Computed values

We ran r²SCAN+D3(BJ) on LuSc2Ga2N5 [R-3m, no. 166] and found that its E_form is -1.38 eV atom⁻¹. When Cu2Al3 [P-3m1, no. 164] is calculated with SCAN, the E_form is -0.26 eV atom⁻¹. We ran r2SCAN meta-GGA on In3SiCN3 [Pm, no. 6] and found that its E_form is -0.19 eV atom⁻¹. We ran PET-MAD-S 1.6 (machine-learned potential) on Zr4Sc2C3 [C2/m, no. 12] and found that its E_form is -0.68 eV atom⁻¹. We ran DFT-LDA on ScBiAs2O8 [Pnc2] and found that its E_form is -2.07 eV atom⁻¹. We ran HSE06 hybrid DFT on CoAgTe4 [P2/m] and found that its E_form is -0.08 eV atom⁻¹. We ran SG4 on Ca3TaN3 [Cmcm, no. 63] (remark: doubtful: it includes the strain energy of another functional's geometry) and found that its E_form is -1.03 eV atom⁻¹. We ran rVV10 on RbTaOIBr3 [P1, no. 1] and found that its E_form is -1.77 eV atom⁻¹. We ran optPBE-vdW on Y3RhIn2Al3 [P-62m, no. 189] and found that its E_form is -0.66 eV atom⁻¹. We ran SevenNet-l3i5 (machine-learned potential) on CuY2S3 [P-3m1] and found that its E_form is -1.49 eV atom⁻¹. When GaAl2B2P5 [Imm2] is calculated with DFT (PBEsol), the E_form is -0.28 eV atom⁻¹. We ran WC on Sr2Ca2AsS2Cl [Imm2, no. 44] and found that its E_form is -2.08 eV atom⁻¹. When Ti6InBi [Pm-3, no. 200] is calculated with r²SCAN+rVV10, the E_form is -0.18 eV atom⁻¹. When MgSb2F8 [C2/m, no. 12] is calculated with PET-MAD-S 1.6+D3(BJ) (machine-learned potential), the E_form is -2.85 eV atom⁻¹. When YNiC2 [Amm2, no. 38] is calculated with DFT (PBEsol), the E_form is -0.42 eV atom⁻¹. We ran r2SCAN meta-GGA on TaRuBi [F-43m] and found that its E_form is -0.06 eV atom⁻¹.